Simulation summary

compound; system; method; remark; result
bare NiAl(110) surface; "surface Ni atom (bonded to 6 Al and 4 Ni, and to Si of the adsorbate; 0.1 Å below the adsorbate-free surface's top heavy atom; one of 2 alike) beside intact adsorbed SiCl2, θ = 1.08 nm⁻²"; RPBE ΔSCF on r2SCAN+rVV10 geometries; its lab check passed, but had no case like this; "Ni 2p3/2 binding energy (referenced to the Fermi level, calibrated to one measured line) 853.14 eV; Ni 2p3/2 core-level shift with respect to the substrate line 0.27 eV"
clean (010) face of orthorhombic NiSi (Pnma, shortest axis b); "surface Ni atom (bonded to 3 Si, and to N of the adsorbate; level with the adsorbate-free surface's top heavy atom) beside reacted NO (split into N (on Ni and Si) and O (on Si)), θ = 0.89 nm⁻²"; RPBE ΔSCF on r2SCAN+rVV10 geometries; "its lab check passed, but had no case like this; the thin slab distorts; the surface is metastable, as it has a lower form; its calibration, in a metal, may not carry over; other products may be lower"; Ni 2p3/2 binding energy (referenced to the Fermi level, calibrated to one measured line) 852.61 eV